compound & symmetry & case & theory & remark & result \\
\hline
NaLiMg$_{2}$F$_{6}$ & Amm2 & +1% biaxial strain in the (100) plane & DFT-PBEsol & - & ΔE vs. the undeformed cell 0.434 meV per atom; average in-plane stress (σ$_{xx}$ + σ$_{yy}$)/2 (tensile > 0) 1.290 GPa \\
Pb$_{2}$ZrTiO$_{6}$ & Pmm2 & -1.2% biaxial strain in the (010) plane & DFT (LDA) & - & ΔE vs. the undeformed cell 2.819 meV per atom; average in-plane stress (σ$_{xx}$ + σ$_{yy}$)/2 (tensile > 0) -2.919 GPa \\
SrPbTi$_{2}$O$_{6}$ & Imm2 & -1.5% uniaxial strain along [001] & PBE+U & doubtful: it includes the strain energy of another functional's geometry & ΔE vs. the undeformed cell -2.291 meV per atom \\
w-InN & - & -4.5% biaxial strain in the (10-10) plane, other dimensions held & DFT-PBEsol & - & ΔE vs. the undeformed cell 65.64 meV per atom; average in-plane stress (σ$_{xx}$ + σ$_{yy}$)/2 (tensile > 0) -16.44 GPa \\
Ti$_{2}$Pt$_{2}$GeSi & P-4m2 & +1.5% biaxial strain in the (001) plane, other dimensions held & PW91 & - & ΔE vs. the undeformed cell 8.373 meV per atom; average in-plane stress (σ$_{xx}$ + σ$_{yy}$)/2 (tensile > 0) 4.931 GPa \\
HfZrTi$_{2}$O$_{8}$ & P-4m2 & -2.4% biaxial strain in the (110) plane & DFT-PBEsol & - & ΔE vs. the undeformed cell 9.395 meV per atom; average in-plane stress (σ$_{xx}$ + σ$_{yy}$)/2 (tensile > 0) -4.795 GPa \\
YLuV2O8 & I-4m2 & +3% biaxial strain in the (001) plane, other dimensions held & PET-OMAD-S+D3(BJ) (machine-learned potential) & - & ΔE vs. the undeformed cell 18.69 meV per atom; average in-plane stress (σ$_{xx}$ + σ$_{yy}$)/2 (tensile > 0) 7.111 GPa \\
Pb$_{2}$TiSnO$_{6}$ & Pmm2 & +0.75% biaxial strain in the (001) plane & SevenNet-l3i5 (machine-learned potential) & - & ΔE vs. the undeformed cell 0.860 meV per atom; average in-plane stress (σ$_{xx}$ + σ$_{yy}$)/2 (tensile > 0) 1.377 GPa \\
hcp Cu & P6$_{3}$/mmc & +2% biaxial strain in the (11-20) plane & MEAM (force field) & - & ΔE vs. the undeformed cell 6.737 meV per atom; average in-plane stress (σ$_{xx}$ + σ$_{yy}$)/2 (tensile > 0) 4.555 GPa \\
MgZn$_{2}$O$_{3}$ & I-4m2 & +0.5% biaxial strain in the (100) plane & DFT-PBEsol & - & ΔE vs. the undeformed cell 0.341 meV per atom; average in-plane stress (σ$_{xx}$ + σ$_{yy}$)/2 (tensile > 0) 1.082 GPa \\
Ta$_{2}$Nb$_{2}$AsP$_{3}$ & C2 & -3% uniaxial strain along [010], other dimensions held & DFT-PBEsol & - & ΔE vs. the undeformed cell 14.11 meV per atom; axial stress under uniaxial loading (tensile positive) -9.256 GPa \\
MnFe5Ni6 & P4/mmm & -2% biaxial strain in the (001) plane & MACE-MPA-0 (machine-learned potential) & - & ΔE vs. the undeformed cell 7.189 meV per atom; average in-plane stress (σ$_{xx}$ + σ$_{yy}$)/2 (tensile > 0) -5.252 GPa \\
SnSiO$_{4}$ & P2$_{1}$ & -1.6% biaxial strain in the (100) plane & MACE-MPA-0 (machine-learned potential) & - & ΔE vs. the undeformed cell 1.337 meV per atom; average in-plane stress (σ$_{xx}$ + σ$_{yy}$)/2 (tensile > 0) -0.719 GPa \\
alpha-cristobalite SiO$_{2}$ & P4$_{1}$2$_{1}$2 & +1.5% biaxial strain in the (001) plane, other dimensions held & non-SCC DFTB (tight binding) & - & ΔE vs. the undeformed cell 1.397 meV per atom; average in-plane stress (σ$_{xx}$ + σ$_{yy}$)/2 (tensile > 0) 1.087 GPa \\
BaAlGeH & P3m1 & -0.75% uniaxial strain along [0001] & DFT (r2SCAN) & - & ΔE vs. the undeformed cell 0.333 meV per atom; axial stress under uniaxial loading (tensile positive) -0.489 GPa \\
Al$_{3}$PAs$_{2}$ & Imm2 & -1% uniaxial strain along [100] & revPBE & - & ΔE vs. the undeformed cell 0.815 meV per atom; axial stress under uniaxial loading (tensile positive) -1.119 GPa \\
kesterite Cu$_{2}$ZnSnS$_{4}$ & - & -0.75% uniaxial strain along [001] & DFT-PBEsol & - & ΔE vs. the undeformed cell 0.191 meV per atom; axial stress under uniaxial loading (tensile positive) -0.387 GPa \\
HfTi$_{3}$Si$_{3}$Ge & Pm & -1.6% biaxial strain in the (010) plane & PET-OMAD-S (machine-learned potential) & - & ΔE vs. the undeformed cell 6.571 meV per atom; average in-plane stress (σ$_{xx}$ + σ$_{yy}$)/2 (tensile > 0) -4.545 GPa \\
BaHgO2 & R-3m & +2.4% uniaxial strain along [1-100] & DFT-PBE & - & ΔE vs. the undeformed cell 1.704 meV per atom; axial stress under uniaxial loading (tensile positive) 1.014 GPa \\
Ga$_{2}$SeS & - & atomically thin sheet, +3% biaxial strain in its plane & PET-OMAD-S (machine-learned potential) & - & ΔE vs. the undeformed cell 14.51 meV per atom; average in-plane stress (tensile positive) 2.555 N/m \\
SiC & Imm2 & -4.5% biaxial strain in the (001) plane, other dimensions held & PET-OMat-S (machine-learned potential) & - & ΔE vs. the undeformed cell 65.39 meV per atom; average in-plane stress (σ$_{xx}$ + σ$_{yy}$)/2 (tensile > 0) -22.75 GPa \\
MnFe$_{3}$ & Pm-3m & +1% biaxial strain in the (001) plane & MACE-MPA-0 (machine-learned potential) & - & ΔE vs. the undeformed cell 1.269 meV per atom; average in-plane stress (σ$_{xx}$ + σ$_{yy}$)/2 (tensile > 0) 1.804 GPa \\
Na2Si2O5 & P4/mmm & -1% biaxial strain in the (100) plane & DFT-PBEsol & - & ΔE vs. the undeformed cell -0.017 meV per atom; average in-plane stress (σ$_{xx}$ + σ$_{yy}$)/2 (tensile > 0) -0.305 GPa \\
VReSe$_{2}$S$_{2}$ & - & atomically thin sheet, -0.5% uniaxial strain in its plane, at right angles to a shortest lattice vector & PET-OMAD-S+D3(BJ) (machine-learned potential) & - & ΔE vs. the undeformed cell 0.167 meV per atom; 2D uniaxial stress σ (positive in tension) -0.440 N/m \\
Mg2Zn2SeTe3 & Pm & +3% biaxial strain in the (001) plane, other dimensions held & MACE-MPA-0 (machine-learned potential) & - & ΔE vs. the undeformed cell 15.27 meV per atom; average in-plane stress (σ$_{xx}$ + σ$_{yy}$)/2 (tensile > 0) 2.494 GPa \\
rutile SnO2 & P42/mnm & -1% biaxial strain in the (001) plane & DFT-PBEsol & - & ΔE vs. the undeformed cell 2.446 meV per atom; average in-plane stress (σ$_{xx}$ + σ$_{yy}$)/2 (tensile > 0) -3.037 GPa \\
Sc$_{5}$AlN$_{6}$ & C2/m & +3% biaxial strain in the (001) plane & DFT-PBE & - & ΔE vs. the undeformed cell 27.09 meV per atom; average in-plane stress (σ$_{xx}$ + σ$_{yy}$)/2 (tensile > 0) 12.82 GPa \\
zinc-blende AlAs & F-43m & +2.25% shear strain between [110] and [001] & PET-OMat-S (machine-learned potential) & - & ΔE vs. the undeformed cell 1.978 meV per atom; shear stress component 1.180 GPa \\
GaSBr & Pmmn & -2.4% uniaxial strain along [010] & DFT (LDA) & - & ΔE vs. the undeformed cell 2.843 meV per atom; axial stress under uniaxial loading (tensile positive) -1.732 GPa \\
Mg$_{2}$CdZnO$_{4}$ & C2/m & +2% biaxial strain in the (100) plane & DFT-PBE & doubtful: it includes the strain energy of another functional's geometry & ΔE vs. the undeformed cell -1.716 meV per atom \\
TaS2 & - & sheet, +3% biaxial strain in its plane & PET-OMat-S (machine-learned potential) & - & ΔE vs. the undeformed cell 18.61 meV per atom; average in-plane stress (tensile positive) 2.710 N/m \\
BiSbTe$_{3}$ & R3m & +6.75% shear strain between [11-20] and [1-100] & DFT (LDA) & - & ΔE vs. the undeformed cell 14.70 meV per atom; shear stress component 2.168 GPa \\